{"formula": "Pb5 S3 Te2", "sg": "R-3m", "case": "(11-20) surface, 8.6 Å thick layer", "xc": "GGA-PBEsol", "VBM depth below vacuum [eV]": 4.64}
{"formula": "S1 Sb1 Sc1 Se2", "case": "two-dimensional crystal", "xc": "GGA-PBEsol", "remark": "doubtful", "VBM depth below vacuum [eV]": 5.00}
{"formula": "beta-BaZn2As2", "sg": "I4/mmm", "case": "(101) surface, 11.7 Å thick layer", "xc": "PBE+D3(BJ)", "VBM depth below vacuum [eV]": 4.40}
{"formula": "Bi2Sb2TeSe5", "case": "sheet", "xc": "GGA-PBE", "VBM depth below vacuum [eV]": 5.67}
{"formula": "magnesium metavanadate", "sg": "C2/m", "case": "(110) surface, 12.7 Å thick layer", "xc": "r²SCAN", "VBM depth below vacuum [eV]": 7.73}
{"formula": "BiInSe3", "case": "neutral In-on-Bi antisite in a sheet, 35-atom cell", "xc": "HSE06@PBE", "remark": "doubtful", "VBM depth below vacuum [eV]": 6.23}
{"formula": "Si2 Sn1", "sg": "Imm2", "case": "(010) surface, film thickness: 18.4 Å, termination: H", "xc": "DFT-LDA", "VBM depth below vacuum [eV]": 4.52}
{"formula": "Cd1 Se5 Zn4", "sg": "I-4m2", "case": "(100) surface, 4.0 Å thick layer", "xc": "GGA-PBEsol", "VBM depth below vacuum [eV]": 5.63}
{"formula": "Bi1 Sb1 Se1 Te2", "sg": "P21/m", "case": "two-dimensional crystal, 2 ML", "xc": "PBE+D3", "VBM depth below vacuum [eV]": 5.00}
{"formula": "magnesium metagermanate", "sg": "C2/m", "case": "(100) surface, 6.2 Å thick layer", "xc": "revPBE", "VBM depth below vacuum [eV]": 7.63}
{"formula": "Bi2Te2Se", "sg": "R-3m", "case": "sheet, 1 layer", "xc": "r²SCAN", "VBM depth below vacuum [eV]": 5.57}
{"formula": "Al1 In1 S3", "sg": "R3c", "case": "(11-20) surface, 6.3 Å thick layer", "xc": "GGA-PBE", "VBM depth below vacuum [eV]": 6.00}